Simulation summary

| Formula | Space group | Functional | Remark | Energy of mixing from In5AlPSb5 and In5AlAsSb5 in the Cm structure [meV/atom] |
|---|---|---|---|---|
| In₁₀Al₂AsPSb₁₀ | P1 | MS2 | doubtful: it includes the strain energy of another functional's geometry | -0.106 |